First-principles data

revPBE run on PbZnSSe [Pmm2, #25] finished: calculated direct gap Eg,dir = 1.525 eV
r2SCAN+rVV10 run on MgGe2TiO5 [P3m1, #156] (remark: doubtful) finished: directional harmonic mean hole mass ⟨1/mh*⟩⁻¹ = 4.371 m_0
r2SCAN run on MoCoSi [F-43m] finished: net magnetic moment μ = 0.30 μ_B/atom
PBE run on AgIn2Au [Cmmm, #65] finished: formation energy from the elements = 0.04 eV/atom
AM05 run on GeTiO3 [P4mm, #99] (remark: doubtful) finished: electron effective mass = 1.22 m_0
PBEsol run on SnSi2Ge3 [P3m1, #156], uniaxially strained by -1% along [1-100] finished: volume per atom = 23.5 Å^3/atom
MEAM (force field) run on MnNi2 [P-3m1, #164] (remark: without LO-TO splitting) finished: highest phonon wavenumber at q = 0 (without LO–TO splitting) = 256 1/cm
rSCAN run on VSn3S8, isolated sheet, +3% in-plane biaxial strain (remark: doubtful: the cells may be in different spin or electronic states, so their differences needn't come from the stated change) finished: average DOS within approximately ±0.2 eV of the Fermi level = 0.355 states/eV per atom, spin polarisation of the electronic states near the Fermi level = 97.82 %, highest spin moment of any atom = 1.029 μB